Relaxed structures from a DFT study of these cases:
- (1,3-cyclohexadiene)(p-cymene)ruthenium adsorbed on hydroxylated monoclinic ZrO2(-111), with 4.5 bridging OH per nm²
- the reaction O-H* + Ru(cymene)(chd) → O-Ru(cymene)(chd·H)* (Ru(cymene)(chd) = (1,3-cyclohexadiene)(p-cymene)ruthenium) on hydroxylated monoclinic ZrO2(-111), with 4.5 bridging OH per nm²
- the reaction O-H* + Ru(cymene)(chd) → O-Ru(chd)(cymene·H)* (Ru(cymene)(chd) = (1,3-cyclohexadiene)(p-cymene)ruthenium) on hydroxylated monoclinic ZrO2(-111), with 4.5 bridging OH per nm²
- the reaction Ru(cymene)(chd) → Ru(cymene)* + chd (Ru(cymene)(chd) = (1,3-cyclohexadiene)(p-cymene)ruthenium) on hydroxylated monoclinic ZrO2(-111), with 4.5 bridging OH per nm²

They can include metastable forms and reference structures, such as a clean host or a free molecule. Learned potentials proposed many of the starting structures, and made any amorphous part.

A slab (C16H34O78RuZr36), relaxed in r2SCAN+rVV10 with the first 45 atoms held:
165
Lattice="11.9703 0 0 -4.9808 11.1149 0 0 0 32.5" pbc="T T F"
H 0.136 2.003 6.001
H 6.455 5.707 6.001
H 0.808 9.414 6
H 7.439 2.71 6.131
H 1.79 6.416 6.131
H -3.862 10.115 6.135
O -0.314 2.757 6.399
O 6.005 6.461 6.4
O 0.357 10.167 6.4
O 7.946 3.331 6.665
O 2.297 7.037 6.664
O -3.355 10.739 6.665
O 10.665 0.424 7.316
O 5.014 4.129 7.315
O -0.636 7.834 7.316
O 4.15 0.677 7.63
O 8.146 0.699 7.563
Zr 9.684 2.355 7.648
O -1.501 4.382 7.631
O 2.496 4.404 7.561
Zr 4.033 6.059 7.648
O -3.154 8.109 7.562
O 4.819 8.087 7.63
Zr -1.617 9.764 7.648
Zr 3.741 2.632 8.046
Zr -1.91 6.337 8.046
Zr 4.411 10.042 8.046
Zr 6.226 0.108 8.101
Zr 0.575 3.813 8.1
Zr 6.894 7.518 8.101
O 1.75 2.014 8.175
O 8.07 5.719 8.178
O 2.42 9.424 8.178
Zr 0.501 0.4 8.405
Zr 6.821 4.106 8.405
Zr 1.17 7.811 8.405
O 5.89 2.14 8.743
O 0.24 5.845 8.743
O 6.559 9.55 8.743
O -0.659 2.231 9.026
O 5.661 5.936 9.027
O 0.01 9.641 9.027
O 8.57 3.07 9.241
O 2.919 6.775 9.241
O -2.731 10.48 9.24
O 3.788 3.011 10.008
O -1.847 6.731 9.978
O 4.451 10.407 9.988
O 6.679 0.192 10.319
O 1.032 3.862 10.318
O 7.342 7.594 10.291
O 0.254 0.329 10.541
O 6.564 4.011 10.54
O 0.917 7.729 10.536
Zr 6.219 9.436 10.844
Zr 5.538 2.038 10.864
Zr -0.078 5.726 10.852
O -1.397 4.172 11.049
O 4.246 0.469 11.054
Zr 6.058 6.023 11.113
O 4.918 7.872 11.098
Zr 0.41 9.732 11.128
Zr -0.272 2.332 11.173
Zr 8.625 3.55 11.252
Zr 2.954 7.212 11.291
Zr -2.689 10.962 11.278
O 9.725 1.736 11.384
O 4.104 5.42 11.421
O -1.541 9.158 11.434
Zr 8.424 0.166 11.591
Zr 2.764 3.875 11.645
Zr -2.866 7.586 11.555
O 1.794 1.865 11.942
O 8.132 5.581 11.857
O 2.471 9.246 11.91
O 1.647 5.674 12.04
O 7.296 1.993 12.129
O -4.002 9.403 12.051
O -1.079 6.662 12.43
O 5.243 10.411 12.414
O 4.555 2.919 12.497
O 6.123 6.435 13.12
O 0.502 10.261 13.141
O -0.24 2.74 13.203
O 8.975 3.648 13.398
O 3.254 7.299 13.523
O -2.387 11.029 13.481
O 8.095 0.02 13.701
O -3.153 7.483 13.651
O 2.462 3.756 13.792
Zr 7.857 5.474 14.009
Zr 1.51 1.768 14.082
Zr 2.223 9.161 14.055
Zr 7.78 2.085 14.343
O 6.592 3.896 14.368
Zr -1.085 7.007 14.378
O 0.895 7.622 14.406
O 6.377 8.842 14.392
Zr -3.596 9.423 14.393
Zr 5.24 10.652 14.372
Zr 4.578 3.294 14.452
O 0.292 0.137 14.608
O 0.026 5.166 14.647
Zr 5.083 7.239 14.601
Zr -0.556 10.99 14.642
Zr 2.034 5.763 14.664
O 5.842 1.502 14.795
O 9.816 1.501 14.811
Zr -1.364 3.57 14.764
O 4.235 5.292 14.963
O -1.505 9.099 15.009
O -2.372 5.513 15.104
O 3.33 1.682 15.15
O 3.994 9.124 15.162
O 6.811 6.438 15.677
O 0.351 2.628 15.772
O 1.058 10.03 15.757
O 8.7 3.166 16.053
H 7.331 7.191 16.056
H 0.753 9.25 16.237
H 0.086 1.866 16.299
O -3.847 8.785 16.346
H 8.262 3.945 16.415
O 2.081 6.081 16.531
H 0.142 7.249 16.759
H -3.013 8.71 16.818
H 4.741 8.041 17.012
H 5.472 3.435 17.136
H 5.124 5.558 17.05
H 0.342 4.63 17.186
H -1.837 5.811 17.244
H 3.691 3.321 17.332
C -0.344 7.307 17.745
H -1.026 8.165 17.736
C 4.658 3.11 17.798
H 4.758 2.03 17.909
C 4.774 6.045 17.948
C 4.542 7.453 17.902
H 3.608 9.957 17.923
C -1.1 6.009 18.023
C -0.117 4.848 18.152
H -0.646 3.941 18.467
Ru 2.593 6.463 18.505
C 0.715 7.526 18.81
C 3.826 9.639 18.943
H -1.641 6.125 18.969
C 4.026 8.159 18.998
H 6.926 4.027 19.117
C 4.475 5.282 19.076
C 4.77 3.807 19.152
C 0.937 5.179 19.186
H 0.849 8.55 19.154
H 4.732 10.153 19.277
H 3.007 9.951 19.591
H 4.025 3.363 19.823
C 6.16 3.592 19.763
H 1.27 4.36 19.82
C 0.926 6.481 19.761
H 6.372 2.526 19.869
C 3.672 7.388 20.138
C 3.847 5.974 20.159
H 6.241 4.06 20.746
H 1.186 6.673 20.797
H 3.515 5.413 21.028
H 3.199 7.88 20.982

A slab (C16H34O78RuZr36), relaxed in r2SCAN+rVV10 with the first 45 atoms held:
165
Lattice="11.9703 0 0 -4.9808 11.1149 0 0 0 32.5" pbc="T T F"
H 0.136 2.003 6.001
H 6.455 5.707 6.001
H 0.808 9.414 6
H 7.439 2.711 6.131
H 1.79 6.416 6.131
H -3.862 10.115 6.135
O -0.314 2.757 6.399
O 6.005 6.461 6.4
O 0.357 10.167 6.4
O 7.946 3.331 6.665
O 2.297 7.037 6.664
O -3.355 10.739 6.665
O 10.665 0.424 7.316
O 5.014 4.129 7.315
O -0.636 7.834 7.316
O 4.149 0.677 7.63
O 8.146 0.699 7.563
Zr 9.684 2.355 7.648
O -1.501 4.382 7.631
O 2.496 4.404 7.561
Zr 4.033 6.059 7.648
O -3.155 8.109 7.562
O 4.819 8.087 7.63
Zr -1.617 9.764 7.648
Zr 3.741 2.632 8.046
Zr -1.91 6.337 8.046
Zr 4.411 10.042 8.046
Zr 6.226 0.108 8.101
Zr 0.575 3.813 8.1
Zr 6.894 7.518 8.101
O 1.751 2.014 8.175
O 8.07 5.719 8.178
O 2.42 9.424 8.178
Zr 0.501 0.4 8.405
Zr 6.821 4.106 8.405
Zr 1.17 7.811 8.405
O 5.89 2.14 8.743
O 0.24 5.845 8.743
O 6.559 9.55 8.743
O -0.659 2.231 9.026
O 5.661 5.936 9.027
O 0.01 9.641 9.027
O 8.57 3.07 9.241
O 2.919 6.775 9.241
O -2.731 10.48 9.241
O 3.791 3 9.997
O -1.847 6.725 9.99
O 4.463 10.427 9.98
O 6.678 0.201 10.307
O 1.038 3.891 10.331
O 7.35 7.595 10.308
O 0.248 0.323 10.543
O 6.562 4.021 10.546
O 0.911 7.719 10.542
Zr 5.554 2.03 10.847
Zr 6.228 9.442 10.846
Zr -0.092 5.738 10.86
O 4.24 0.462 11.033
O -1.4 4.177 11.022
O 4.918 7.873 11.035
Zr 0.398 9.742 11.128
Zr -0.279 2.338 11.176
Zr 6.041 6.041 11.17
Zr 8.618 3.569 11.259
Zr 2.974 7.246 11.255
Zr -2.688 10.951 11.285
O 9.737 1.747 11.403
O 4.084 5.416 11.404
O -1.543 9.14 11.439
Zr 8.433 0.176 11.574
Zr 2.773 3.85 11.606
Zr -2.874 7.574 11.579
O 1.779 1.848 11.925
O 8.106 5.595 11.886
O 2.462 9.28 11.852
O 7.3 2.003 12.107
O 1.649 5.689 12.123
O -4.005 9.394 12.075
O 5.224 10.366 12.414
O 4.543 2.878 12.463
O -1.097 6.613 12.463
O 0.488 10.283 13.14
O -0.23 2.816 13.205
O 6.076 6.462 13.192
O 8.98 3.675 13.39
O 3.34 7.346 13.387
O -2.36 11.019 13.488
O 8.096 0.053 13.673
O 2.437 3.737 13.717
O -3.169 7.482 13.689
Zr 7.828 5.492 14.035
Zr 2.234 9.172 13.986
Zr 1.509 1.757 14.068
O 0.92 7.619 14.239
Zr 7.791 2.103 14.315
O 6.584 3.883 14.305
Zr 2.1 5.789 14.332
O 0.28 0.145 14.434
Zr 4.588 3.255 14.406
Zr -1.061 7.027 14.412
Zr -3.625 9.419 14.394
Zr 5.233 10.674 14.379
O 6.368 8.842 14.556
Zr -0.552 10.973 14.679
O 9.828 1.548 14.758
Zr -1.351 3.57 14.786
O 4.171 5.201 14.817
Zr 4.968 7.245 14.781
O 5.86 1.494 14.852
O 0.173 5.25 14.869
O -1.471 9.063 14.96
O 3.324 1.695 15.134
O -2.318 5.488 15.083
O 3.958 9.18 15.102
O 6.735 6.343 15.744
O 1.146 9.986 15.7
O 0.376 2.618 15.761
O 8.673 3.16 16.033
O 2.973 6.854 16.022
H 1.678 10.591 16.228
H 7.209 6.99 16.298
H 0.875 3.17 16.371
H 8.198 3.893 16.444
H 2.52 7.607 16.419
O -3.657 9.011 16.46
H 6.25 10.833 16.528
H -2.763 8.702 16.692
H -1.669 10.747 17.07
H 4.667 8.862 17.228
H -0.805 7.118 17.316
H 9.194 5.644 17.504
H 4.815 0.462 17.615
C 6.018 10.62 17.575
H 0.182 9.139 17.664
C 5.269 9.447 17.913
C -0.981 10.907 17.911
C -1.641 7.396 17.958
H -0.202 1.413 18.11
C -2.733 6.549 18.099
H 10.032 1.286 18.305
H 6.688 5.458 18.281
Ru 7.27 9.068 18.345
C 10.975 0.74 18.443
C -0.449 9.574 18.444
H 3.405 0.317 18.663
C -1.575 8.599 18.687
C 8.186 6.835 18.984
C 7.118 5.804 19.224
C 5.414 9.077 19.295
H 1.27 10.439 19.453
C -2.574 8.862 19.626
H 7.528 4.932 19.745
H 4.963 8.171 19.689
C 0.416 9.797 19.686
H 6.309 6.21 19.83
C 11.18 0.33 19.909
C 8.324 7.956 19.858
C 6.276 9.938 20.035
H 0.799 8.851 20.071
H 0.136 0.764 20.297
H -2.477 9.724 20.277
H 10.374 0.717 20.546
H -0.155 10.278 20.484
H 7.791 7.966 20.802
H 6.553 9.598 21.031

A slab (C16H34O78RuZr36), relaxed in r2SCAN+rVV10 with the first 45 atoms held:
165
Lattice="11.9703 0 0 -4.9808 11.1149 0 0 0 32.5" pbc="T T F"
H 0.136 2.003 6.001
H 6.455 5.707 6.001
H 0.808 9.414 6
H 7.439 2.71 6.131
H 1.79 6.416 6.131
H -3.862 10.115 6.135
O -0.314 2.757 6.399
O 6.005 6.461 6.4
O 0.357 10.167 6.4
O 7.946 3.331 6.665
O 2.297 7.037 6.664
O -3.355 10.739 6.665
O 10.665 0.424 7.316
O 5.014 4.129 7.315
O -0.636 7.834 7.316
O 4.15 0.677 7.63
O 8.146 0.699 7.563
Zr 9.684 2.355 7.648
O -1.501 4.382 7.631
O 2.496 4.404 7.561
Zr 4.033 6.059 7.648
O -3.154 8.109 7.562
O 4.819 8.087 7.63
Zr -1.617 9.764 7.648
Zr 3.741 2.632 8.046
Zr -1.91 6.337 8.046
Zr 4.411 10.042 8.046
Zr 6.226 0.108 8.101
Zr 0.575 3.813 8.1
Zr 6.894 7.518 8.101
O 1.75 2.014 8.175
O 8.07 5.719 8.178
O 2.42 9.424 8.178
Zr 0.501 0.4 8.405
Zr 6.821 4.106 8.405
Zr 1.17 7.811 8.405
O 5.89 2.14 8.743
O 0.24 5.845 8.743
O 6.559 9.55 8.743
O -0.659 2.231 9.026
O 5.661 5.936 9.027
O 0.01 9.641 9.027
O 8.57 3.07 9.241
O 2.919 6.775 9.241
O -2.731 10.48 9.24
O 3.796 3.011 9.989
O -1.849 6.715 9.993
O 4.475 10.443 9.972
O 6.674 0.203 10.314
O 1.035 3.9 10.323
O 7.357 7.597 10.31
O 0.245 0.318 10.548
O 6.567 4.027 10.544
O 0.907 7.718 10.547
Zr 5.558 2.036 10.844
Zr 6.227 9.44 10.834
Zr -0.088 5.738 10.856
O 4.247 0.465 11.042
O -1.403 4.172 11.014
O 4.916 7.868 10.996
Zr -0.279 2.34 11.184
Zr 6.039 6.045 11.168
Zr 2.971 7.256 11.249
Zr 0.39 9.746 11.176
Zr 8.624 3.563 11.263
Zr -2.678 10.964 11.276
O 9.747 1.733 11.434
O 4.094 5.427 11.417
O -1.565 9.136 11.425
Zr 8.421 0.168 11.558
Zr 2.773 3.863 11.588
Zr -2.869 7.565 11.577
O 2.47 9.285 11.836
O 1.787 1.871 11.888
O 8.105 5.586 11.896
O 7.302 2.011 12.101
O 1.651 5.698 12.117
O -4.007 9.393 12.086
O 4.541 2.889 12.444
O 5.17 10.266 12.407
O -1.101 6.602 12.467
O -0.225 2.866 13.209
O 6.101 6.552 13.191
O 0.444 10.148 13.194
O 9.011 3.671 13.414
O 3.336 7.349 13.386
O -2.31 11.042 13.463
O 8.107 0.068 13.655
O 2.447 3.75 13.691
O -3.167 7.495 13.697
Zr 1.538 1.761 14.025
Zr 7.847 5.495 14.027
Zr 2.21 9.179 13.974
O 0.203 0.186 14.066
O 6.585 3.912 14.236
Zr 7.777 2.102 14.314
Zr 2.102 5.786 14.33
O 0.927 7.584 14.293
Zr -3.621 9.501 14.277
Zr 5.232 10.689 14.338
Zr 4.589 3.276 14.381
Zr -1.057 6.992 14.418
O 9.822 1.525 14.846
Zr -1.33 3.553 14.815
O 4.18 5.227 14.813
Zr 4.956 7.257 14.773
O 6.455 8.908 14.8
Zr -0.579 11.035 14.847
O 5.854 1.543 14.869
O 0.171 5.209 14.855
O 3.319 1.769 15.14
O -2.33 5.489 15.136
O -1.532 8.968 15.065
O 3.988 9.172 15.103
O 1.254 10.036 15.642
O 0.4 2.476 15.717
O 6.714 6.306 15.761
O 8.56 3.143 16.044
O 2.976 6.851 16.041
O -3.289 10.477 16.122
H 7.222 6.969 16.243
H 1.738 10.529 16.305
H 8.059 3.887 16.398
H 2.518 7.633 16.37
H 1.211 0.093 16.517
H 0.876 2.88 16.455
Ru -1.583 9.715 17.082
H 0.038 5.536 17.482
H -0.464 1.356 17.82
H 9.746 4.679 17.843
C -0.123 4.592 17.988
H 8.135 6.414 18.05
H 0.55 7.864 18.002
H 2.109 9.747 18.084
H 6.452 0.3 18.167
C -1.362 4.109 18.169
C -0.265 8.505 18.325
C 1.039 3.857 18.47
H 2.003 4.354 18.475
H -1.655 6.842 18.534
H 9.469 2.349 18.576
C -1.538 7.913 18.638
H 7.296 8.729 18.622
C 0.012 9.876 18.571
C 1.412 10.411 18.599
C -0.401 1.869 18.792
C 0.922 2.578 18.862
C 10.384 2.832 18.923
C -1.089 10.711 18.911
C -2.607 8.707 19.026
C -2.382 10.129 19.006
H 4.031 0.661 19.054
C 7.815 6.698 19.055
H 1.799 2.022 19.177
H 6.772 6.399 19.169
H -3.235 10.785 19.159
C 7.973 8.192 19.305
H -0.462 1.089 19.556
H 1.752 10.488 19.636
H 8.412 6.121 19.767
H 10.226 3.088 19.982
C 7.548 8.536 20.737
H 6.511 8.24 20.914
H 7.636 9.604 20.938
H 8.181 8.008 21.454

A slab (C10H26O78RuZr36), relaxed in r2SCAN+rVV10 with the first 45 atoms held:
151
Lattice="11.9703 0 0 -4.9808 11.1149 0 0 0 32.5" pbc="T T F"
H 0.136 2.003 6.001
H 6.455 5.707 6.001
H 0.808 9.414 6
H 7.439 2.71 6.131
H 1.79 6.416 6.131
H -3.862 10.115 6.135
O -0.314 2.757 6.399
O 6.005 6.461 6.4
O 0.357 10.167 6.4
O 7.946 3.331 6.665
O 2.297 7.037 6.664
O -3.355 10.739 6.665
O 10.665 0.424 7.316
O 5.014 4.129 7.315
O -0.636 7.834 7.316
O 4.15 0.677 7.63
O 8.146 0.699 7.563
Zr 9.684 2.355 7.648
O -1.501 4.382 7.631
O 2.496 4.404 7.561
Zr 4.033 6.059 7.648
O -3.154 8.109 7.562
O 4.819 8.087 7.63
Zr -1.617 9.764 7.648
Zr 3.741 2.632 8.046
Zr -1.91 6.337 8.046
Zr 4.411 10.042 8.046
Zr 6.226 0.108 8.101
Zr 0.575 3.813 8.1
Zr 6.894 7.518 8.101
O 1.75 2.014 8.175
O 8.07 5.719 8.178
O 2.42 9.424 8.178
Zr 0.501 0.4 8.405
Zr 6.821 4.106 8.405
Zr 1.17 7.811 8.405
O 5.89 2.14 8.743
O 0.24 5.845 8.743
O 6.559 9.55 8.743
O -0.659 2.231 9.026
O 5.661 5.936 9.027
O 0.01 9.641 9.027
O 8.57 3.07 9.241
O 2.919 6.775 9.241
O -2.731 10.48 9.24
O 3.793 3.008 9.992
O -1.848 6.717 9.995
O 4.475 10.44 9.974
O 6.674 0.203 10.313
O 1.037 3.9 10.324
O 7.359 7.599 10.313
O 0.247 0.319 10.548
O 6.564 4.025 10.544
O 0.907 7.716 10.549
Zr 5.557 2.035 10.846
Zr 6.227 9.439 10.834
Zr -0.087 5.736 10.856
O 4.245 0.464 11.039
O -1.403 4.172 11.01
O 4.917 7.869 10.999
Zr -0.279 2.34 11.176
Zr 6.038 6.045 11.167
Zr 0.391 9.747 11.177
Zr 8.621 3.563 11.259
Zr 2.971 7.255 11.252
Zr -2.678 10.966 11.279
O 9.746 1.735 11.425
O 4.091 5.425 11.414
O -1.564 9.135 11.433
Zr 8.421 0.169 11.559
Zr 2.773 3.86 11.595
Zr -2.868 7.564 11.583
O 2.471 9.286 11.836
O 1.783 1.87 11.898
O 8.104 5.587 11.889
O 7.299 2.009 12.102
O 1.651 5.693 12.126
O -4.009 9.397 12.091
O 4.539 2.887 12.45
O 5.184 10.28 12.409
O -1.099 6.589 12.474
O -0.222 2.863 13.199
O 6.097 6.536 13.188
O 0.453 10.169 13.191
O 8.996 3.668 13.396
O 3.34 7.353 13.384
O -2.325 11.055 13.46
O 8.106 0.065 13.652
O 2.44 3.745 13.705
O -3.175 7.486 13.7
Zr 1.53 1.765 14.037
Zr 7.84 5.491 14.022
Zr 2.211 9.183 13.975
O 0.212 0.194 14.145
Zr 7.774 2.1 14.316
O 6.585 3.903 14.254
Zr 2.111 5.788 14.336
O 0.934 7.58 14.291
Zr -3.618 9.496 14.279
Zr 5.231 10.684 14.341
Zr 4.589 3.264 14.39
Zr -1.048 6.981 14.424
O 9.827 1.528 14.801
Zr -1.347 3.545 14.784
O 4.18 5.219 14.804
Zr 4.961 7.258 14.775
O 6.451 8.901 14.78
Zr -0.586 11.015 14.846
O 5.854 1.537 14.872
O 0.186 5.205 14.907
O -1.489 8.986 14.942
O -2.326 5.473 15.114
O 3.986 9.176 15.106
O 3.312 1.756 15.158
O 1.263 10.048 15.642
O 0.376 2.53 15.775
O 6.712 6.307 15.752
O 8.635 3.145 16.034
O 3.019 6.863 16.032
O -3.223 10.381 16.151
H 0.901 3.132 16.312
H 7.231 6.928 16.275
H 1.736 10.536 16.317
H 8.167 3.886 16.435
H 2.589 7.659 16.364
H -3.666 11.098 16.607
Ru -1.549 9.426 17.01
H 8.716 5.68 17.452
H 0.836 7.763 17.622
H -1.218 6.409 17.833
C -0.05 8.223 18.046
H 2.127 9.774 18.106
C -1.244 7.44 18.17
H 6.234 0.2 18.326
H 7.484 7.688 18.417
C 8.386 5.741 18.49
C 0.027 9.552 18.536
H 7.413 5.253 18.57
C -2.409 7.971 18.73
C 1.333 10.277 18.659
C 8.294 7.185 18.969
C -2.379 9.38 18.985
C -1.178 10.145 19
H 9.098 5.179 19.102
H 3.789 0.062 19.329
H -3.305 9.877 19.26
H 1.642 10.297 19.709
C 7.913 7.223 20.454
H 6.966 6.704 20.62
H 7.81 8.245 20.819
H 8.684 6.73 21.051
